| Crystal | Symmetry | System | Theory | Result |
|---|---|---|---|---|
| (110)-oriented W8Mo surface | #139 | d_slab = 20.0 Å | HSE06 | calculated VBM–CBM gap 0.00 eV |
| (110)-oriented CoNi4 surface | #87 | d_slab = 7.8 Å | r2SCAN | surface energy 2.70 J m-2 |
| YNiP2 | #119 | Se-for-P substitution, on 1 of 18 sublattice sites | GAM | D(E) averaged from about 0.4 eV below to about 0.4 eV above EF 0.303 states/eV per atom |
| Sr3Lu4O9 | #146 | - | r2SCAN | cell volume per atom 15.4 A^3/atom |